Task: estimate the optB88-vdW//rev-vdW-DF2 result for N2H4(ad) → NH2NH(ad) + H(ad) on Cp/Rh(111) (Cp precoverage 1.9 × 10¹⁴ cm⁻²) (surface cell area 1.57 nm²) (remark: not checked against measurements).
Answer: ΔE of reaction with adsorbates at infinite separation -0.30 eV

Q: What does r2SCAN+rVV10//rev-vdW-DF2 give for CH3OH(a) → CH3O(a) + H(a) on Ru(0001) precovered with 2.9 trimethylenemethane/nm² (1.02 nm² cell, tmm: trimethylenemethane) (remark: not checked against measurements)?
A: The ΔE of reaction with adsorbates at infinite separation is -0.71 eV.